## bixbyite indium oxide, $\mathrm{Ru_{In}}$, charge +2, spin 3/2, on the In site with 6 O at a mean 2.18 Å, about S6 symmetry, nucleus: In with 6 O at 2.10 to 2.33 Å, 3.36 Å from the atom with the most spin, mean of 6 alike
HSE results
remark: the isotropic part lacks core polarization
A(¹¹⁵In) principal value (smallest in magnitude): 25.1 MHz
A(¹¹⁵In) principal value (second largest in magnitude): 25.9 MHz
¹¹⁵In HFC tensor principal value of greatest magnitude: 33.3 MHz

## InGaZnO4 [P2/m], Sn on Ga's site next to a vacancy of Ga, Ga and Zn ordered in rows, charge -1, spin 1/2, about C1 symmetry, nucleus: In with 6 O at 2.09 to 2.25 Å, 4.81 Å from the atom with the most spin
HSE results
remark: this charge is never the stable one; the isotropic part lacks core polarization
A(¹¹⁵In) principal value (smallest in magnitude): -12.6 MHz
A(¹¹⁵In) principal value (second largest in magnitude): -13.9 MHz
¹¹⁵In HFC tensor principal value of greatest magnitude: -14.0 MHz